Calculated properties

We ran r2SCAN meta-GGA on an O atom (bonded to 1 In and 3 Ga; to 3 Ga without the defect; 2.66 Å from the defect) at interstitial H (charge -1; as H on metal; nearest metals Ga at 1.5 Å, Zn at 2.7 Å, Ga at 2.8 Å, Ga at 3.0 Å and In at 3.0 Å) in low-density non-crystalline InGaZnO₄ (mass density 5.24 g/cm³) (remark: such values missed their lab check; a learned potential made the glass; usually not the lowest form at this charge) and found that its ¹⁷O quadrupole coupling constant (C_Q) is 2.74 MHz and its η_Q is 0.33.